{"compound": "Si on Hf's site near the interface of amorphous HfO2 on amorphous SiO2", "system": "0.3 Å into the amorphous HfO2 from interface 2, at a site bonded to 7 O", "method": "TASK", "remark": "one site in one model; one charge is only metastable; the glass itself may hold the carrier; not converged with the cell's size; the same calculation in HSE06 missed its lab check", "(+1/0) charge transition level above the VBM of amorphous HfO2 [eV]": -0.05}
{"compound": "the gas-phase silylation SiH2I2 + SiH2Cl2 → SiHCl2SiHI2 + H2", "method": "ωB97X-D3(BJ)", "S(TS) − S(separated reactants) at 298 K and 1 bar on the singlet spin surface [J/(mol K)]": -159.8, "ΔZPE‡ (singlet, relative to separated reactants) [kJ/mol]": -4.5}
{"compound": "amorphous indium gallium oxide with an atomic In:Ga ratio of 1:2", "system": "Ga atom (bonded to 5 O; 2.99 Å from the defect) at an O vacancy (charge +2; the missing O was bonded to 1 In and 2 Ga; nearest metals Ga at 1.7 Å, Ga at 2.0 Å, In at 2.5 Å, Ga at 3.0 Å and Ga at 3.0 Å)", "method": "DFT-r2SCAN", "remark": "not checked against measurements; a learned potential made the glass; without the cell's charged background, about 0.2 eV higher per unit of positive charge; with the core hole its sign may differ", "Ga 1s BE shift (initial state only) vs. mean Ga BE of the defect-free film [eV]": 0.02, "initial-state gallium 1s core-electron binding energy minus that of the same atom without the defect [eV]": 0.18}
{"compound": "amorphous indium gallium zinc oxide with an atomic ratio of In:Ga:Zn = 1:4:1", "system": "O atom (bonded to 3 Ga; 3.89 Å from the defect) at interstitial H (charge +1; as a hydroxyl; nearest metals Ga at 2.4 Å, Ga at 2.4 Å, Ga at 2.8 Å, Zn at 2.9 Å and Ga at 3.0 Å)", "method": "DFT-r2SCAN", "remark": "such values missed their lab check; a learned potential made the glass", "¹⁷O C_Q [MHz]": 5.82, "ηQ": 0.41}
{"compound": "decomposition of *Ir(CH2CHCH2)(CO)3 to *Ir(CH2CHCH2)(CO)2 and *CO on CH2CHCH2-modified Ir(211) (CH2CHCH2 coverage 2.2 nm⁻²)", "system": "A = 1.82 nm²", "method": "RPBE//rev-vdW-DF2", "remark": "it may split as it lands", "transition-state energy relative to the adsorbed reactant [eV]": 0.73}
{"compound": "amorphous HfO2 with 6.7 OH per nm²", "system": "band of the O-H stretch of weakly hydrogen-bonded OH bonded to two Hf (one mode per cell) at the reacting site after the step O-H* + SiMe3(NMe2) → O-SiMe3* + HNMe2, 1.2 nm² cell", "method": "rev-vdW-DF2", "remark": "not checked against measurements; one small patch, and a learned potential made the glass; the product may have lower forms", "IR band intensity per simulation cell (electric field along the surface normal) [km/mol]": 110}
{"compound": "Si(100)(2×1) with 0.5 ML OH and 0.5 ML H paired on each dimer, with OH confined to one side of the row", "system": "surface Si atom (bonded to 3 Si, and to Si of the adsorbate; 1.6 Å below the adsorbate-free surface's top heavy atom) beside reacted SiF2 (turned into F2HOSi (with OH from the slab, on Si)), θ = 0.85 nm⁻²", "method": "r²SCAN+rVV10", "remark": "the surface is metastable, as it has a lower form; other products may be lower", "minimum bond distance r_min(Si–Si) [angstrom]": 2.35, "Si-Si bond length (max) [angstrom]": 2.40, "length of the Si–Si bond to the adsorbate [angstrom]": 2.31}
{"compound": "bare hexagonal La2O3(0001)", "system": "ordered monolayer of the thiol C12H26S (R-SH → RS* + H*, R = dodecyl, H* on a surface anion), 4.99 molecules per nm², 2 per cell", "method": "optB88-vdW on rev-vdW-DF2 geometries", "remark": "this kind of calculation missed its lab check; such changes were mostly too negative; includes a rearrangement of the surface", "coating-induced work function change Δφ from the vacuum level shift under flat-band conditions [eV]": -0.22}
{"compound": "Pd monomer on bare NiAl(110)", "method": "transition-state theory on r²SCAN+rVV10", "remark": "this method missed its lab check on barriers", "hopping rate per path in the easiest direction at 25 °C [s⁻¹]": 1.1e+06, "hopping rate per path in the easiest direction at 100 °C [s⁻¹]": 2e+07, "hopping rate per path in the easiest direction at 250 °C [s⁻¹]": 5.5e+08, "hopping rate per path in the easiest direction at 400 °C [s⁻¹]": 3.5e+09}
{"compound": "gas-phase dissociative ionization e⁻ + SbCl2(SMe) → SbCl2 + SMe⁺ (rearranged) + 2 e⁻", "method": "PBE0-D3(BJ)//ωB97X-D3(BJ)", "remark": "not checked against measurements", "reaction threshold energy from thermochemistry at 0 K [eV]": 10.52}
{"compound": "a-InGaZnO4 (low density, 4.75 g/cc)", "system": "O atom (bonded to 2 In and 2 Zn; 3.38 Å from the defect) at an O vacancy (charge +2; the missing O was bonded to 3 In and 1 Ga; nearest metals In at 2.0 Å, In at 2.2 Å, Ga at 2.4 Å, In at 2.8 Å and Zn at 3.6 Å)", "method": "HSE06 on r²SCAN geometries", "remark": "such values missed their lab check; a learned potential made the glass; includes a lasting rearrangement of the glass", "¹⁷O C_Q [MHz]": 3.76}
{"compound": "Mg-alloyed SrZrO3 perovskite with 1 Mg on the Sr sublattice per 8 formula units", "system": "unstressed, space group Pm", "method": "r²SCAN+rVV10", "remark": "not checked against measurements", "mean Sr–X distance (X = bonded atom) [angstrom]": 2.647, "minimum first-shell bond length R_min of Sr [angstrom]": 2.463, "effective coordination number (ECoN) of Sr": 7.6, "greatest distance of any Sr atom from its ideal site [angstrom]": 0.26, "mean Mg–X distance (X = bonded atom) [angstrom]": 2.050, "minimum first-shell bond length R_min of Mg [angstrom]": 2.034}
{"compound": "Si-Si bond cleavage in Si(OH)3-SiH2F (a cluster model of silicon) by HF in aqueous solution", "system": "with 3 extra explicit water molecules and 1 M etchant, via an associative route", "method": "r²SCAN-D4/SMD//B3LYP-D4", "remark": "this method missed its lab check", "ΔGPC relative to isolated reactants (T = 25 °C) [kJ/mol]": -119.2}
{"compound": "O vacancy near the interface of SiO2 on Si0.5Ge0.5(001) strained to Si", "system": "within a-SiO2, 0.4 Å beyond interface 1, first shell of 2 Si", "method": "DFT-HSE06", "remark": "one site in one model", "net spin magnetic moment in charge state 0 [Bohr magnetons]": 0.00, "shortest Si-Si distance across the vacancy in charge state 0 [angstrom]": 3.99}
{"compound": "H loss from SiH3CH3* to give SiH2CH3* and H* on the Si-terminated (111) facet of CoSi2 already carrying 16.1 Si adatoms per nm²", "system": "A = 1.12 nm²", "method": "rev-vdW-DF2", "remark": "not checked against measurements", "energy of reaction with all species adsorbed separately [eV]": -0.92}
{"compound": "gaseous VCpF⁺", "system": "triplet, cation of: (cyclopentadienyl)fluorovanadium", "method": "B2GP-PLYP-D3(BJ)//ωB97X-D3(BJ)", "remark": "the singlet is spin-contaminated, so the true gap is probably about twice this", "electronic energy difference (singlet minus triplet) [eV]": 0.34}